Computed values

When the point defect Ga_Ge in ordered PtGe0.5Si0.5 (#26) (1 of 8 replaced) is calculated with DFT (LDA), the substitution energy is -0.72 eV.
We ran DFT-PBEsol on Ge1 Nb1 Si3 Ti1 (#5) and found that its lattice constant a is 4.828 Å, its lattice constant b is 8.335 Å, its lattice constant c is 4.954 Å, its density is 5.677 g/cm³, its mean distance to the nearest neighbour is 2.560 Å and its β of the conventional cell is 119.1 °.
When ordered Zn8GaSe1.5S3Te4.5 (#8) (dopants on mutually distant sites) is calculated with DFT-PBEsol, the calculated widest gap near the Fermi level is 0.441 eV and the calculated gap between filled and empty levels is 0.441 eV.
When the point defect Fe_Ni in Ni1 O1 (#166) (1 of 14 replaced) is calculated with DFT-PBE, the lattice constant a is 2.973 Å, the lattice constant c is 7.264 Å, the mean distance from the doped site to its 6 nearest neighbours is 2.101 Å and the change in volume per atom is 0.762 %.
When Ga1 N3 Sc2(1 0 0) (#36) (16.1 Å slab) is calculated with DFT (r2SCAN), the surface energy is 1.66 J/m².
We ran vdW-DF-cx on the point defect Sb_Sn (site 1 of 2) in ordered Sn0.5Ge0.25Si0.25O2 (#44) (1 of 8 replaced) (remark: doubtful: it includes the strain energy of another functional's geometry) and found that its substitution energy is 1.85 eV.
We ran DFT (LDA) on the point defect Sb_Se (q = 0) (6-fold site) in Bi1 Sb1 Se1 Te2 (#8) (30-atom supercell, elemental reference states) and found that its formation energy is 1.16 eV.
When the (100) surface of Cu2MnSn (Ama2) (6.4 Å film) is calculated with DFT-PBE (remark: not the ground state), the density of states within about 0.2 eV of the Fermi level is 0.728 states/eV per atom, the spin polarisation near the Fermi level is -28.47 % and the largest spin moment on one atom is 3.826 μB.
We ran DFT-PBEsol on Na3AgF4 (Pm-3m) and found that its energy of mixing from AgF and NaF in the Fm-3m structure is 16.16 meV/atom.
In experiments on ZrO2 (tetragonal, P42/nmc), the mean surface energy is 0.9 J/m² (powder, nanostructure, surface enthalpy, nanocrystalline, area from XRD crystallite size, oxide melt solution calorimetry). We ran DFT-PBE on t-ZrO2(1 0 0) (9.1 Å slab) and found that its surface energy is 1.32 J/m².
In experiments on Pd (fcc, Fm-3m), the mean surface energy is 2.1 J/m². We ran SevenNet-l3i5 (machine-learned potential) on the (10-10) surface of hcp Pd (P63/mmc) (4.7 Å film) and found that its surface energy is 1.15 J/m².
When Al2 In1 Sb3(11-20) (#156) (9.0 Å slab) is calculated with DFT (r2SCAN), the calculated band gap is 1.06 eV.
When ordered Sn0.25Si0.75(1 0 0) (#10) (11.4 Å slab, dangling bonds saturated with H) is calculated with DFT (r2SCAN), the surface energy relative to the bulk and H2 molecules is 0.233 J/m².
When the point defect P_Se in ordered MgS0.5Se0.5 (#115) (1 of 8 replaced) is calculated with PET-OMat-S (machine-learned potential), the substitution energy is 2.54 eV.
In the lab, AgGaS2 (I-42d) shows a band gap of 2.75 eV (298 K). When chalcopyrite AgGaS2 is calculated with HSE06@PBE, the calculated band gap is 2.17 eV.
We ran MACE-MPA-0 (machine-learned potential) on the point defect Va_O (q = 0) (site 3 of 6) in ordered Hf0.75Zr0.25O2 (#25) (24-atom supercell, elemental reference states) and found that its formation energy is 5.80 eV.
We ran DFT-PBE on Al1 B1 P1 Sb1 (#25) (remark: doubtful) and found that its density of states within about 0.4 eV of the Fermi level is 0.269 states/eV per atom.
We ran DFT-PBEsol on the point defect Va_Te (q = 0) (site 3 of 6) in a sheet of Bi1 Sb2 Sc1 Te6 (20-atom supercell, elemental reference states) and found that its formation energy is 2.13 eV.
When the (110) surface of YScInN3 (I4mm) (9.4 Å film) is calculated with DFT-PBEsol, the mean distance to the nearest neighbour is 2.233 Å, the distance between the film's outermost nuclei is 7.144 Å and the shortest distance between two atoms is 2.140 Å.
When a nanosheet of As2 Bi3 Sb1 Se3 Te6 is calculated with DFT-PBEsol, the formation energy is -0.12 eV per atom.
When CsCl-type PdAl is calculated with DFT-PBEsol, the density of states within about 0.2 eV of the Fermi level is 0.315 states/eV per atom and the mean Fermi velocity is 10.66 10⁵ m/s.
Experimentally, Ga1 Se1 (hexagonal layered) has a band gap of 2.03 eV (direct). We ran GW (G₀W₀@PBE) on Ga1 Se1 (#2) and found that its calculated band gap is 1.34 eV.
We ran DFT (r2SCAN) on MoW2O9 (Cmmm) and found that its formation energy is -2.16 eV per atom.
When beta-Co(1 1 1) (12.0 Å slab) is calculated with DFT (LDA), the density of states within about 0.2 eV of the Fermi level is 1.026 states/eV per atom, the spin polarisation near the Fermi level is -64.68 % and the largest spin moment on one atom is 1.649 μB.
When the point defect S_Ta (q = 0) in a sheet of S2 Ta1 (36-site supercell) is calculated with DFT-PBEsol, the work function is 5.89 eV.
When the point defect Mg_Pt (q = 0) in Li2 Mg4 Ni1 Pt1 (#166) (32-atom supercell, elemental reference states) is calculated with DFT (LDA) (remark: doubtful: it includes the strain energy of another functional's geometry), the formation energy is 2.39 eV.
We ran DFT-PBEsol on Si2CGe (Pmn21) and found that its density of states within about 0.2 eV of the Fermi level is 0.171 states/eV per atom.
When ordered InSb0.5As0.5 (#115) is calculated with DFT-PBE, the density is 5.365 g/cm³, the mean distance to the nearest neighbour is 2.748 Å, the mean distance from As to its 4 nearest neighbours is 2.718 Å and the mean distance from Sb to its 4 nearest neighbours is 2.840 Å.
When a sheet of NbMoS4 (Cm) (1 layer) is calculated with PBE+D3(BJ), the density of states within about 0.2 eV of the Fermi level is 0.494 states/eV per atom.
When the point defect Va_Ge (q = 0) (site 2 of 2) in C1 Ge3 Si4 (#111) (-3% biaxial (001) strain, 32-atom supercell, elemental reference states) is calculated with WC (remark: doubtful: it includes the strain energy of another functional's geometry), the formation energy is 0.59 eV.
We ran DFT (r2SCAN) on ordered RuP0.5Sb0.5(1 0 0) (#31) (6.3 Å slab) (remark: doubtful: it includes the strain energy of another functional's geometry) and found that its surface energy is 1.24 J/m².
When the point defect Nb_Mo (next to 6 Se) in Mo1 Se1 Te1 (#187) (1 of 8 replaced) is calculated with rev-vdW-DF2, the calculated gap between filled and empty levels is 0.000 eV.